Calculated properties

GGA-PBEsol predicts that delta-TaNO (ε_biax = -0.75% in the (001) plane) has an E(ε) − E(0) of 1.666 meV atom⁻¹ and a ⟨σ_∥⟩ (tension positive) of -2.705 GPa.